{"compound": "diamond (C)", "system": "+2.4% uniaxial strain along [111], other dimensions held", "method": "r²SCAN", "E(ε) − E(0) [meV/atom]": 11.57, "stress along the uniaxial loading direction (positive for tension) [GPa]": 27.18}
{"compound": "4H-Ge", "system": "-0.8% uniaxial strain along [11-20]", "method": "r²SCAN", "E(ε) − E(0) [meV/atom]": 0.651, "stress along the uniaxial loading direction (positive for tension) [GPa]": -1.154}
{"compound": "rhombohedral CdZn2In2O6 (cadmium zinc indium oxide)", "space_group": "R3m, rhombohedral", "system": "+3% biaxial strain in the (11-20) plane, other dimensions held", "method": "r²SCAN+D3(BJ)-ATM", "E(ε) − E(0) [meV/atom]": 21.98, "mean in-plane stress (negative in compression) [GPa]": 8.243}
{"compound": "rhombohedral KTlI2 (potassium thallium iodide)", "space_group": "R3m, rhombohedral", "system": "+1.5% uniaxial strain along [11-20]", "method": "SG4", "E(ε) − E(0) [meV/atom]": 0.269, "stress along the uniaxial loading direction (positive for tension) [GPa]": 0.137}
{"compound": "hexagonal ZrO", "system": "+0.8% uniaxial strain along [1-100]", "method": "PET-MAD-S 1.6 (machine-learned potential)", "E(ε) − E(0) [meV/atom]": 0.771, "stress along the uniaxial loading direction (positive for tension) [GPa]": 2.345}
{"compound": "InAl2P2As", "space_group": "P3m1", "system": "+4.5% biaxial strain in the (10-10) plane", "method": "PET-MAD-S 1.6 (machine-learned potential)", "E(ε) − E(0) [meV/atom]": 38.73, "mean in-plane stress (negative in compression) [GPa]": 5.769}
{"compound": "tetragonal Cu2Bi2O2SSe", "space_group": "P4mm, tetragonal", "system": "-2.4% uniaxial strain along [001]", "method": "r²SCAN+D3(BJ)", "E(ε) − E(0) [meV/atom]": 2.234, "stress along the uniaxial loading direction (positive for tension) [GPa]": -1.795}
{"compound": "orthorhombic GeAsSe", "space_group": "Pnna, orthorhombic", "system": "+1.5% uniaxial strain along [010]", "method": "rVV10", "E(ε) − E(0) [meV/atom]": 0.851, "stress along the uniaxial loading direction (positive for tension) [GPa]": 0.686}
{"compound": "monoclinic Mn3ZnS2Te2", "space_group": "Pm, monoclinic", "system": "+1.2% shear strain between [001] and [010]", "method": "MACE-MPA-0 (machine-learned potential)", "remark": "doubtful", "E(ε) − E(0) [meV/atom]": 0.112, "shear stress component [GPa]": 0.113}
{"compound": "1T-HfSe2", "space_group": "P-3m1, trigonal", "system": "+2% uniaxial strain along [0001], other dimensions held", "method": "rev-vdW-DF2", "E(ε) − E(0) [meV/atom]": 0.349, "stress along the uniaxial loading direction (positive for tension) [GPa]": 0.632}
{"compound": "monoclinic CdZn3Se2Te2", "space_group": "Pm, monoclinic", "system": "-2.4% biaxial strain in the (010) plane", "method": "Stillinger-Weber (force field)", "E(ε) − E(0) [meV/atom]": 11.04, "mean in-plane stress (negative in compression) [GPa]": -2.778}
{"compound": "tetragonal PtS", "system": "+0.75% shear strain between [110] and [001]", "method": "PET-MAD-S 1.6 (machine-learned potential)", "E(ε) − E(0) [meV/atom]": 0.086, "shear stress component [GPa]": 0.174}